Simulation summary

Formula  Symmetry  Method  Result
orthorhombic Eu2Pb  Pnma  r²SCAN  partial DOS of Eu 5d states at EF per eV and Eu atom 0.065; partial DOS of Eu 4f states at EF per eV and Eu atom 0.080; partial DOS of Pb 6s states at EF per eV and Pb atom 0.001; partial DOS of Pb 6p states at EF per eV and Pb atom 0.052
tetragonal La2Pd4GeAs3  P-4m2  r²SCAN  partial DOS of La 5d states at EF per eV and La atom 0.37; partial DOS of La 4f states at EF per eV and La atom 0.085; partial DOS of Pd 4d states at EF per eV and Pd atom 0.27; partial DOS of Ge 4s states at EF per eV and Ge atom 0.054; partial DOS of Ge 4p states at EF per eV and Ge atom 0.35; partial DOS of As 4s states at EF per eV and As atom 0.039
Ce2PuN2Te2  C2/m  r²SCAN  partial DOS of Te 5p states at EF per eV and Te atom 0.038
monoclinic Sr3Ir2Sb4  C2/m  r2SCAN+rVV10  partial DOS of Sr 4d states at EF per eV and Sr atom 0.27; partial DOS of Ir 5d states at EF per eV and Ir atom 0.57; partial DOS of Sb 5s states at EF per eV and Sb atom 0.025; partial DOS of Sb 5p states at EF per eV and Sb atom 0.28
ScTaRu  Cmcm  r²SCAN  partial DOS of Sc 3d states at EF per eV and Sc atom 0.43; partial DOS of Ta 5d states at EF per eV and Ta atom 1.22; partial DOS of Ru 4d states at EF per eV and Ru atom 0.45
tetragonal Y2PdZn  P4/mmm  r²SCAN  partial DOS of Y 4d states at EF per eV and Y atom 0.75; partial DOS of Pd 4d states at EF per eV and Pd atom 0.17; partial DOS of Zn 3d states at EF per eV and Zn atom 0.012
LaIr2Ge2  P4/nmm  r²SCAN  partial DOS of La 5d states at EF per eV and La atom 0.65; partial DOS of La 4f states at EF per eV and La atom 0.086; partial DOS of Ir 5d states at EF per eV and Ir atom 0.45; partial DOS of Ge 4s states at EF per eV and Ge atom 0.041; partial DOS of Ge 4p states at EF per eV and Ge atom 0.36
hexagonal Pd2SnTe  P-6m2  r²SCAN  partial DOS of Pd 4d states at EF per eV and Pd atom 0.21; partial DOS of Sn 5s states at EF per eV and Sn atom 0.11; partial DOS of Sn 5p states at EF per eV and Sn atom 0.22; partial DOS of Te 5s states at EF per eV and Te atom 0.042; partial DOS of Te 5p states at EF per eV and Te atom 0.50
PrRu2B2  Fddd  r²SCAN  partial DOS of Pr 5d states at EF per eV and Pr atom 0.29; partial DOS of Ru 4d states at EF per eV and Ru atom 0.59; partial DOS of B 2p states at EF per eV and B atom 0.18
tetragonal Mg2Ir5InB2  P4/mbm  r²SCAN  partial DOS of Ir 5d states at EF per eV and Ir atom 0.29; partial DOS of In 5s states at EF per eV and In atom 0.014; partial DOS of In 5p states at EF per eV and In atom 0.20; partial DOS of B 2p states at EF per eV and B atom 0.16
rhombohedral Sr2Mg16Ag  R3m  r²SCAN  partial DOS of Sr 4d states at EF per eV and Sr atom 1.17; partial DOS of Ag 4d states at EF per eV and Ag atom 0.027
orthorhombic Ti5FeIr6  Immm  r²SCAN  partial DOS of Ti 3d states at EF per eV and Ti atom 0.52; partial DOS of Fe 3d states at EF per eV and Fe atom 0.55; partial DOS of Ir 5d states at EF per eV and Ir atom 0.22